ωB97M-V//r2SCAN+rVV10 run on HfO2(-111) (monoclinic, hydroxylated, terminal OH 2.3/nm², bridging OH 2.3/nm²), reaction Ru(dmbd)(CO)3 → RuC9H10O3* (in which the surface's O-H bond parts; Ru(dmbd)(CO)3 = tricarbonyl(2,3-dimethylbutadiene)ruthenium), 1.31 nm² supercell (remark: r2SCAN+rVV10 missed its lab check on barriers) finished: activation barrier (from the adsorbed state) = 0.96 eV, transition-state energy (relative to the separated reactants) = -0.15 eV
transition-state theory on optB88-vdW//r2SCAN+rVV10 run on bare Ru(0001), reaction [C3H4F3S]* + Ru(EtCp)2 → EtCp* + [C3H4F3S]Ru(EtCp) (Ru(EtCp)2 = bis(ethylcyclopentadienyl)ruthenium) at a full inhibitor layer of CF3C2H4SH (bound by CF3C2H4SH → C3H4SF3* + ½ H2; 5.7 per nm²), 1.57 nm² cell, gas at 10 Pa (remark: not checked against measurements; an inhibitor lifts off the surface, over an unknown barrier; from a constrained structure, not a true saddle; includes a rearrangement of the surface; its electronic state is in doubt; the top may be a constrained point on the way into the layer; with estimated vibrations) finished: log10 of the rate constant of the reaction from the adsorbed state in s⁻¹ (250 °C) = -55.4
transition-state theory on r2SCAN+rVV10 run on amorphous SiO2 with 4.1 OH per nm², reaction O-H* + MoCl5 → O-MoCl4* + HCl at a full inhibitor layer of phenol (bound by phenol + OH* → C6H5O* + H2O; 4.1 per nm²), less one molecule per cell,, 1.45 nm² cell, gas at 10 Pa (remark: not checked against measurements; one patch of a glass that a learned potential made; the slab has a lower form; with estimated vibrations) finished: log10 of the net rate per site in s⁻¹, ignoring competing reactions (250 °C) = -16.0, log10 of the net rate per site in s⁻¹, ignoring competing reactions (400 °C) = -12.6, log10 of the net rate per site in s⁻¹, ignoring competing reactions (550 °C) = -10.4
transition-state theory on rev-vdW-DF2//r2SCAN+rVV10 run on pristine (100) surface of TiN, reaction LaCp3 → La(C5H5)2* + C5H5* (LaCp3 = tris(cyclopentadienyl)lanthanum) at a full inhibitor layer of aniline (bound by aniline → C6H6N* + ½ H2; 4.5 per nm²), less one molecule per cell,, A = 1.78 nm², P = 10 Pa (remark: not checked against measurements; from a constrained structure, not a true saddle; its electronic state is in doubt; the final products' energy is unknown; the inhibitors move aside, over an unknown barrier; with estimated vibrations) finished: log10 of the net rate per site in s⁻¹, ignoring competing reactions (150 °C) = -55.8, log10 of the net rate per site in s⁻¹, ignoring competing reactions (250 °C) = -45.4, log10 of the net rate per site in s⁻¹, ignoring competing reactions (350 °C) = -38.2
rev-vdW-DF2//r2SCAN+rVV10 run on clean W(110) surface, reaction Hf(NO3)4 → HfN4O12* (with its ring open) at a full inhibitor layer of aniline (bound by aniline → C6H6N* + ½ H2; 2.7 per nm²), less one molecule per cell,, 1.48 nm² supercell (remark: not checked against measurements; other bonds change too) finished: reaction energy (from the separated reactants to the adsorbed products) = -8.98 eV
transition-state theory on r2SCAN+rVV10 run on Cu2O(100) with 5.6 bridging OH/nm² (model of native copper oxide), bis(acetylacetonato)dioxomolybdenum adsorbed, 1.43 nm² supercell (remark: not checked against measurements; crowded by its periodic images) finished: Arrhenius activation energy of molecular desorption (250 °C) = 1.61 eV, log10 of the prefactor of molecular desorption in s⁻¹ (250 °C) = 20.7, log10 of the rate constant of molecular desorption in s⁻¹ (150 °C) = 1.5, log10 of the rate constant of molecular desorption in s⁻¹ (250 °C) = 5.2, log10 of the rate constant of molecular desorption in s⁻¹ (350 °C) = 7.7, log10 of the rate constant of molecular desorption in s⁻¹ (450 °C) = 9.4
r2SCAN+rVV10 run on clean Cu(111) surface, reaction AlCl3 → AlCl2* + Cl* at a full inhibitor layer of aniline (bound by aniline → C6H6N* + ½ H2; 5.4 per nm²), 1.48 nm² supercell (remark: not checked against measurements; includes a rearrangement of the surface) finished: reaction energy (from the separated reactants to the adsorbed products) = -0.74 eV
transition-state theory on HSE06-D3(BJ)//r2SCAN+rVV10 run on OH-terminated wz-CoO(0001), 5.7 bridge-bonded OH per nm², a model for cobalt's native oxide, HfCl4 adsorbed on a full inhibitor layer of (dimethylamino)trimethylsilane (bound by SiMe3(NMe2) + H* → SiC3H9* + C2H7N; 2.8 per nm²), A = 1.40 nm², P = 10 Pa (remark: not checked against measurements; with estimated vibrations) finished: log10 of the equilibrium fractional coverage by the intact molecule, ignoring reactions (250 °C) = -9.2
transition-state theory on r2SCAN+rVV10 run on clean Mo(110) surface, Mo(CO)6 adsorbed on a full inhibitor layer of (dimethylamino)dimethyl(octyl)silane (bound by SiMe2(nOct)(NMe2) → SiC12H28N* + ½ H2; 2.6 per nm²), A = 1.54 nm², P = 10 Pa (remark: not checked against measurements; with estimated vibrations) finished: log10 of the equilibrium fractional coverage by the intact molecule, ignoring reactions (250 °C) = -8.1
r2SCAN+rVV10 run on a-InGaZnO4 (6.9 OH/nm²), reaction O-H* + RuCp2 → O-Ru(C5H5)* + CpH (RuCp2 = bis(cyclopentadienyl)ruthenium), 1.16 nm² supercell (remark: not checked against measurements; one patch of a glass that a learned potential made; the slab has a lower form) finished: reaction energy (from the separated reactants to the adsorbed products) = 0.10 eV, reaction energy (from the separated reactants to the separated products) = 1.80 eV, reaction energy (from the separated reactants to the separated products, with the surface annealed) = 1.64 eV, desorption energy of the gaseous product = 1.70 eV
transition-state theory on HSE06-D3(BJ)//r2SCAN+rVV10 run on amorphous Ta2O5 with 4.7 OH per nm², carrying the product of O-H* + Mo(NMe2)4 → O-Mo(NMe2)3* + HNMe2 (with further changes of bonds), H2 adsorbed, A = 1.27 nm², P = 10 Pa (remark: not checked against measurements; one patch of a glass that a learned potential made; the precursor's own reaction is doubtful; the slab has a lower form) finished: log10 of the equilibrium fractional coverage by the intact molecule, ignoring reactions (250 °C) = -7.5
transition-state theory on r2SCAN+rVV10 run on amorphous Si3N4 bearing 4.3 fluorine atoms and 4.3 NH groups per square nanometer, reaction N-H* + Ru(EtCp)2 → N-Ru(EtCp)* + EtCpH (Ru(EtCp)2 = bis(ethylcyclopentadienyl)ruthenium), A = 1.16 nm², P = 10 Pa (remark: this method missed its lab check on sticking probabilities; crowded by its periodic images; its edge-sharing tetrahedra may be unusually reactive; one patch of a glass that a learned potential made; the product can fall back, so it assumes a further step that takes 1 s; the slab has a lower form) finished: log10 of the net rate per site in s⁻¹, ignoring competing reactions (150 °C) = -22.8, log10 of the net rate per site in s⁻¹, ignoring competing reactions (250 °C) = -17.8, log10 of the net rate per site in s⁻¹, ignoring competing reactions (350 °C) = -14.3, log10 of the net rate per site in s⁻¹, ignoring competing reactions (450 °C) = -12.0
optB88-vdW//r2SCAN+rVV10 run on amorphous Al2O3 with 7.2 F per nm², reaction [C6H7N]* + MoCl5 → [C6H7N]·MoCl5 at a full inhibitor layer of aniline (bound by aniline → aniline*; 0.9 per nm²), 1.11 nm² cell (remark: not checked against measurements; one patch of a glass that a learned potential made; the slab has a lower form) finished: transition-state energy (relative to the separated reactants) = 0.14 eV, activation barrier (from the adsorbed state) = 1.21 eV, reaction energy (from the separated reactants to the adsorbed products) = -0.63 eV, reaction energy (from the separated reactants to the separated products) = 1.08 eV